## clean Cu(111) surface, reaction [CH3S]* + HfCl4 → Cl* + [CH3S]HfCl3 at a full inhibitor layer of methanethiol (bound by MeSH → CH3S* + ½ H2; 6.1 per nm²), 1.48 nm² surface unit cell
r2SCAN+rVV10 results
remark: not checked against measurements; the separated products may be too high
net reaction energy with reactants and products at infinite separation: 0.80 eV

## the aqueous reaction H2O + Si(SiH3)3(SiH2OH) → SiH2(OH)2 + SiH(SiH3)3, undissociated molecules at 1 mol/L in pure water, no explicit solvent
ωB97M-V/C-PCM//B3LYP-D4 results
remark: checked against only a few measurements
change in Gibbs energy on reaction at 25 °C: -108.3 kJ/mol

## SF6 adsorbed on bare amorphous InGaZnO4, coverage 0.86 per nm², intact
r2SCAN+rVV10 results
remark: one small patch, and a learned potential made the glass
sum of the net atomic Bader charges over the adsorbate: -0.02 e
vacuum energy level shift on adsorption: -0.48 eV

## gaseous ZrCp(NMe2)3⁺, doublet, cation of: (cyclopentadienyl)tris(dimethylamido)zirconium
ωB97X-D3(BJ) results
shortest centre–ligand Zr–C bond distance: 2.469 angstrom
max. central atom-ligand distance d(Zr-C): 2.531 angstrom
shortest centre–ligand Zr–N bond distance: 1.997 angstrom
max. central atom-ligand distance d(Zr-N): 2.270 angstrom
lowest value of ∠Cp_cent–Zr–N: 107 deg
Cp-Zr-N angle (max.): 120 deg

## reaction HI* → H* + I* on Al/Ni-terminated NiAl(110) precovered with 4.3 I per nm², 0.94 nm² surface supercell
harmonic transition-state theory on RPBE//rev-vdW-DF2 results
remark: any barrier to entering the layer is left out
common logarithm of the reaction probability per surface collision from the gas phase at 300 °C, layer blocking not included: -6.0

## an intermediate of the gas-phase silylation RhCl(CO)2 + SiHCl3 → Rh(SiCl3)(CO)2 + HCl, singlet, whose only reacting bonds are the old Rh-Cl and the new Rh-Si, off the path
PBE0-D3(BJ)//ωB97X-D3(BJ) results
remark: not checked against measurements
enthalpy relative to the separated reactants at 298 K: -73.9 kJ/mol

## Y,V-codoped polar orthorhombic ZrO2 (Pca2₁) with 3.12% Y and 3.12% V on the cation sites, no applied stress, one SQS realization with cell contents Zr30YVO64
PBEsol results
⟨ε^S⟩, static relative permittivity: 29.5
clamped static relative permittivity along a (long axis): 25.8
static relative permittivity εr along the b axis at constant strain: 31.7
εcc(0) at fixed strain, c being the polar axis: 31.2

## model native oxide of W: a-WO3, 4.1 OH nm⁻², reaction [C4H12NSi]H* + Ru(EtCp)2 → [C4H12NSi]Ru(EtCp)* + EtCpH (Ru(EtCp)2 = bis(ethylcyclopentadienyl)ruthenium) at a full inhibitor layer of bis(dimethylamino)dimethylsilane (bound by SiMe2(NMe2)2 + 2 H* → SiC4H13N* + C2H7N; 2.0 per nm²), less one molecule per cell,, supercell area 1.46 nm², p_gas = 10 Pa
transition-state theory on HSE06-D3(BJ)//r2SCAN+rVV10 results
remark: not checked against measurements; a structure isn't fully relaxed; one patch of a glass that a learned potential made; with estimated vibrations
lg(r_net / s⁻¹) per site, competing pathways excluded, T = 150 °C: -32.7
lg(r_net / s⁻¹) per site, competing pathways excluded, T = 250 °C: -26.7
lg(r_net / s⁻¹) per site, competing pathways excluded, T = 350 °C: -22.6

## stack of monoclinic HfO2(001) between Ti3AlC(001) electrodes, the stack's interface 2
r²SCAN results
remark: one small model of the interface
areal density of electrode–oxide Ti-O bonds: 6.0 per nm²
d_avg(Ti-O) across the electrode/oxide interface: 2.11 angstrom

## OsAl in Pm-3m, interstitial B atom, in equilibrium with B2H6 and H2 at 1 bar each, compound phases excluded
r²SCAN results
remark: not checked against measurements
log10 of the equilibrium concentration of dissolved B in atoms per host atom at 100 °C: -7.9
log10 of the equilibrium concentration of dissolved B in atoms per host atom at 400 °C: -2.1

## isolated ruthenium adatom on the (110) surface of tantalum subjected to 1.5% tensile biaxial strain
PBEsol results
remark: the same calculation in r2SCAN+rVV10 missed its lab check on metal adatoms
atomic adsorption energy with respect to the isolated atom (negative means binding): -7.791 eV

## hydroxylated monoclinic HfO2(-111), with 2.3 terminal OH and 2.3 bridging OH per nm², O atom (bonded to C) of intact adsorbed tricarbonyl(1,3-cyclohexadiene)ruthenium, coverage 0.76 per nm²
PBEsol ΔSCF on r2SCAN+rVV10 geometries results
remark: not checked against measurements
core-level O 1s binding-energy shift (relative to O bonded to C in gaseous Ru(chd)(CO)3): -0.16 eV

## wurtzite CdS, interstitial Cu atom
DD-RSH-CAM + a hydrogenic model with r2SCAN's band mass results
remark: a lower state may be missing; less sure for a partly filled d or f shell; this method missed its lab check
ε(+/0) − Ev: 2.78 eV
donor ionization energy (+/0): 0.03 eV

## HfZrO4 in Cmmm, interstitial W, in the growth that favours it most, with chemical potentials relative to the elements of 0 eV for W
r2SCAN with HSE06 band edges results
remark: a lower state may be missing; not checked against measurements
formation energy at the VBM for charge state +3: -5.23 eV
formation energy at the VBM for charge state +2: -2.13 eV
formation energy at the VBM for charge state +1: 1.44 eV
formation energy at the VBM for charge state 0: 5.36 eV
formation energy at the VBM for charge state -1: 10.12 eV
formation energy at the VBM for charge state -2: 14.70 eV

## Si(110) with top-site H termination (one H per top Si atom) and 9.6 Br per nm² substituted for H, surface unit cell of 1.25 nm²
RPBE//r2SCAN+rVV10 results
remark: a rebuilt layer, which a real surface needn't reach; r2SCAN+rVV10 missed its lab check on level shifts
vacuum potential energy step change from the unmodified surface, relative to the deep-slab potential: 0.88 eV

## gas-phase dissociative ionization e⁻ + Si(SiMe3)F3 → SiF3 + SiMe3⁺ + 2 e⁻
B2GP-PLYP-D3(BJ)//ωB97X-D3(BJ) results
remark: not checked against measurements
0 K thermochemical threshold energy: 9.87 eV

## TaReSi in Ima2, at the r2SCAN equilibrium geometry, lattice constants ordered c < a < b
r²SCAN results
ρ₀λ product along a (constant mean free path approximation): 46.4 ×10⁻¹⁶ Ω m²
ρ₀λ product along b (constant mean free path approximation): 41.0 ×10⁻¹⁶ Ω m²
(ρ₀λ)_c, constant mean free path: 63.7 ×10⁻¹⁶ Ω m²
product of bulk resistivity and electron mean free path ρ0λ (constant λ, conductivity averaged over directions): 48.7 ×10⁻¹⁶ Ω m²

## amorphous Al2O3 with 7.2 OH per nm², reaction Ru(tmm)(CO)3 → Ru(tmm)(CO)2* + CO (Ru(tmm)(CO)3 = tricarbonyl(trimethylenemethane)ruthenium), 1.11 nm² cell, gas at 10 Pa
transition-state theory on optB88-vdW//r2SCAN+rVV10 results
remark: r2SCAN+rVV10 missed its lab check on sticking probabilities; a lower path may exist; one patch of a glass that a learned potential made; the slab has a lower form
kB T² d ln k/dT for the reaction from the adsorbed state at 250 °C: 1.45 eV
base-10 logarithm of the unimolecular rate constant from the adsorbed state in s⁻¹ at 250 °C: -0.8
log10(k_−1/s⁻¹) for the reverse step at 250 °C: 8.0
decadic logarithm of the reaction probability per incident molecule at 250 °C: -10.6

## Cl/Si(001)-(2×1) with one subsurface C atom under the active site, reaction H(g) + Cl* → HCl(g) (abstraction by a radical) at a surface Si atom, surface cell area 2.36 nm²
r2SCAN+rVV10 results
remark: this method missed its lab check on barriers
activation energy with respect to the adsorbed reactant: 0.29 eV
transition-state energy relative to the separated reactants: 0.22 eV
barrier for the back reaction of the adsorbed products: 0.81 eV
energetic span of the reaction path, desorption included (largest rise from any state to a later one): 0.29 eV

## CsK2 in P6_3/mmc
r²SCAN results
a-axis length: 9.231 angstrom
lattice parameter c: 15.074 angstrom
expt.: a = 9.07, c = 14.76 Å (C14 Laves (MgZn2 type))

## layered hexagonal (held flat) ZnO with Mg on 50% of the cation sites, clamped to the wurtzite phase's (0001) plane at +2% biaxial strain, one quasi-random Zn24Mg24O48 cell
r2SCAN+rVV10 results
volume per cation site: 21.26 Å³
c/a ratio: 1.351
mean in-plane stress (tensile positive): -13.7 GPa

## gaseous ZrMe(OMe), name: methoxo(methyl)zirconium
ωB97X-D3(BJ) results
remark: a ground state's spin is unsure
Zr–C distance (center to ligand): 2.237 angstrom
distance between the zirconium and oxygen atoms: 1.915 angstrom
C–Zr–O valence angle: 126 deg

## monoclinic ZrO2 in P2_1/c, complex formed by a vacancy on the O sublattice and C at the O position, charge -1, spin 1/2, on the O site with 4 Zr at a mean 2.21 Å and the O site with 3 Zr at a mean 2.09 Å, about C1 symmetry, nucleus: O with 3 Zr at 2.05 to 2.16 Å, 3.6 Å from the atom with the most spin
r2SCAN on HSE06 geometries results
electric quadrupole interaction constant eQV_zz/h of O-17: 0.83 MHz
N↑ − N↓ in the atom's Voronoi cell: 0.035 electrons

## electron-induced heterolytic cleavage MoO2Cl → MoOCl⁺ + O⁻ in the gas phase
r2SCAN-D4//ωB97X-D3(BJ) results
remark: not checked against measurements
0 K thermochemical threshold energy: 13.35 eV